Q: What does PET-MAD-S 1.6 (machine-learned potential) give for the trigonal AuPd2InSn2 (11-20) surface (P-3m1) (9.1 Å thick layer)?
A: The surface energy per unit area is 0.76 J/m^2.

Task: estimate the r2SCAN meta-GGA result for a (101) film of Ca2LaAu2 (roughly 8 angstroms thick, using the ordered phase's crystallographic axes, outermost calcium atoms replaced by strontium).
Answer: vacuum work function 2.73 eV

Task: estimate the r²SCAN+rVV10 result for orthorhombic Au4CuGa (Cmmm).
Answer: near-Fermi-level density of states (DOS, window half-width ≈ 0.2 eV) 0.283 states/eV per atom

Task: estimate the B3LYP result for P substituting for Te (site 4 of 4) in HgZn7S4Te4 (P3m1) (1 in 12).
Answer: theoretical largest spacing between adjacent energy levels near the Fermi level 0.225 eV and theoretical energy separation between the highest filled and lowest empty states 0.000 eV

Task: estimate the PBEsol+D3 result for the rhombohedral InAl3P2Sb2 (11-20) surface (R3m) (8.4 Å thick layer) (remark: doubtful: it includes the strain energy of another functional's geometry).
Answer: surface energy per unit area 0.77 J/m^2

Q: What does r2SCAN meta-GGA give for Te_Cl (site 2 of 2) in tetragonal Ag4Cl3Br (I-42m) (1-in-12 replacement)?
A: The substitution energy is 1.75 eV.

Q: What does PBEsol+DMFT give for neutral V_Mn in tetragonal Mg2MnRh3 (P4/mmm) (periodic cell with 24 atoms)?
A: The largest local d moment surviving at long times in the paramagnet is 3.578 μB and the largest equal-time local magnetic moment of any d shell is 3.739 μB.

Task: estimate the Stillinger-Weber (force field) result for monoclinic Zn2CdHg4STe6 (Cm).
Answer: polycrystalline shear wave velocity 1.556 km s⁻¹ and Debye temperature Θ_D from the average sound velocity 166.2 K

Task: estimate the r2SCAN meta-GGA result for tetragonal Rh3CoGa4 (P4/mmm).
Answer: near-Fermi-level density of states (DOS, window half-width ≈ 0.4 eV) 0.300 states/eV per atom, spin polarization near E_F 20.67 % and maximum atom-resolved spin moment 1.103 μB

Task: estimate the r2SCAN meta-GGA result for the (010) surface of Sc2Ru3Al (Cmmm) (13.1 Å film).
Answer: near-Fermi-level density of states (DOS, window half-width ≈ 0.2 eV) 0.853 states/eV per atom

Task: estimate the DFT-LDA result for P substituting for N (next to 2 Ga and 2 In) in InGa4N5 (Imm2) (1 in 15) (remark: doubtful: it includes the strain energy of another functional's geometry).
Answer: substitution energy 2.10 eV

Q: What does WC give for tetragonal MnNi4Si6 (I-42m)?
A: The total magnetic moment per atom is 0.33 Bohr magnetons per atom.

Task: estimate the DFT-LDA result for the tetragonal Ti4FeZn (110) surface (P4/mmm) (8.3 Å thick layer).
Answer: total magnetic moment per atom 0.08 Bohr magnetons per atom

Task: estimate the r2SCAN meta-GGA result for orthorhombic PtNi2Cu5 (Pbam).
Answer: near-Fermi-level density of states (DOS, window half-width ≈ 0.4 eV) 0.747 states/eV per atom

Q: What does DFT (PBEsol) give for the (110) surface of RhPt5 (P4/mmm) (3.9 Å film) (remark: doubtful)?
A: The near-Fermi-level density of states (DOS, window half-width ≈ 0.2 eV) is 1.648 states/eV per atom.

Task: estimate the HSE06 hybrid DFT result for the (11-20) surface of MgBe2Zn2S5 (R3m) (7.3 Å film).
Answer: theoretical energy band gap 4.16 eV

Task: estimate the PET-OMAD-S (machine-learned potential) result for tetragonal HfZr6N7 (I4/mmm).
Answer: compression modulus 246 GPa

Q: What does MACE-MPA-0 (machine-learned potential) give for tetragonal CaFeSn3 (I4mm)?
A: The average volume per atom is 24.7 Å³ per atom.

Q: What does HSE06 hybrid DFT give for Mo_Sb in hexagonal Hf4C2SbTe (P-6m2) (1-in-4 replacement)?
A: The substitution energy is 2.79 eV.

Q: What does r2SCAN meta-GGA give for the tetragonal TiPd (110) surface (P4/mmm) (15.8 Å thick layer)?
A: The near-Fermi-level density of states (DOS, window half-width ≈ 0.2 eV) is 1.316 states/eV per atom.

Task: estimate the r2SCAN meta-GGA result for hexagonal CaNb6Sn6 (P6/mmm).
Answer: cell length a 5.789 Å and unit-cell edge length c 9.718 Å

Task: estimate the DFT (PBEsol) result for Ag_In (site 2 of 3) in orthorhombic MgLa2Zn3In4 (C222) (1-in-12 replacement).
Answer: substitution energy 0.30 eV

Q: What does HSE12s give for the rhombohedral Mg2Pd4AuBi (11-20) surface (R-3m) (6.8 Å thick layer)?
A: The near-Fermi-level density of states (DOS, window half-width ≈ 0.2 eV) is 0.484 states/eV per atom.

Q: What does r²SCAN+SOC give for the tetragonal W3RuIr2 (101) surface (P4/mmm) (8.0 Å thick layer)?
A: The surface energy per unit area is 3.37 J/m^2.

Task: estimate the DFT-LDA result for TiNb2Mo5 (I4/mmm) (remark: doubtful: it includes the strain energy of another functional's geometry).
Answer: ΔH_mix relative to Ti3Mo5 (Im-3m) and Nb3Mo5 (Im-3m) -5.807 meV per atom

Task: estimate the PBEsol+DMFT result for orthorhombic YNiO3 perovskite.
Answer: largest local d moment surviving at long times in the paramagnet 0.656 μB, largest equal-time local magnetic moment of any d shell 1.380 μB and quasiparticle mass enhancement factor m*/m_b 2.836

Q: What does r2SCAN meta-GGA give for a neutral Pt-on-Ni antisite (site 3 of 3) in Fe2Pt3Ni3 (Pmmm) (32-atom cell, from the pure elements)?
A: The E_f is 0.23 eV.

Task: estimate the DFT (PBEsol) result for monoclinic Cs3K3H4F2 (C2).
Answer: average volume per atom 25.0 Å³ per atom

Task: estimate the optPBE-vdW result for Au_Zn in tetragonal Ba3Pd4Zn4 (I-42m) (1-in-12 replacement) (remark: doubtful: it includes the strain energy of another functional's geometry).
Answer: substitution energy -0.32 eV

Task: estimate the DD-RSH-CAM result for neutral Se_As in monoclinic FrAsSe3 (P2_1) (periodic cell with 30 atoms).
Answer: theoretical energy separation between the highest filled and lowest empty states 1.457 eV, net spin magnetisation per cell 1 μB and maximum atom-resolved spin moment 0.245 μB

Q: What does SevenNet-l3i5 (machine-learned potential) give for monoclinic Ca5MgTe6 (C2/m)?
A: The enthalpy of formation is -1.50 eV/atom.

Q: What does DFT (PBEsol) give for Pb substituting for Sb (site 2 of 3) in Ba2YPd3Sb4 (C222) (1 in 12)?
A: The near-Fermi-level density of states (DOS, window half-width ≈ 0.4 eV) is 0.396 states/eV per atom.